Simulation summary

When a Ga atom (neighbours O at 1.81, 1.82, 1.86 and 1.92 Å; nearest metal Ga at 2.76 Å; 2.17 Å from the defect) at an O vacancy (charge +2; the missing O was bonded to 1 In and 2 Ga; nearest metals Ga at 2.2 Å, In at 2.3 Å, Ga at 2.7 Å, Ga at 2.9 Å and Ga at 3.3 Å) in amorphous InGaO_x (In/Ga = 1/5) is calculated with r²SCAN (remark: not checked against measurements; a learned potential made the glass; without the cell's charged background, about 0.2 eV higher per unit of positive charge; with the core hole its sign may differ), the initial-state Ga 1s core-level binding energy shift relative to the Ga average in the defect-free film is 0.63 eV and the Ga 1s binding energy shift without final-state effects, relative to the same atom in the absence of the defect is 0.69 eV.
When a Ga atom (bonded to 4 O; 3.83 Å from the defect) at interstitial H (charge -1; as a hydroxyl; nearest metals Ga at 2.4 Å, Zn at 2.5 Å, Zn at 2.6 Å, Zn at 2.6 Å and Ga at 2.7 Å) in amorphous GaZnO_x (Ga/Zn = 2/1) is calculated with r²SCAN (remark: not checked against measurements; a learned potential made the glass; metals trap two of the electrons; includes a lasting rearrangement of the glass; without the cell's charged background, about 0.2 eV higher per unit of positive charge; with the core hole its sign may differ), the initial-state Ga 1s core-level binding energy shift relative to the Ga average in the defect-free film is 0.11 eV and the Ga 1s binding energy shift without final-state effects, relative to the same atom in the absence of the defect is 0.15 eV.